Calculated properties

PBE0@PBE run on CdZnSn2O6 in R3 finished: calculated band gap Eg = 3.81 eV
r2SCAN meta-GGA run on Ba3SrTa2O9 in P-3m1, +1.6% biaxial strain in the (11-20) plane, other dimensions held finished: electron effective mass m* = 0.77 m₀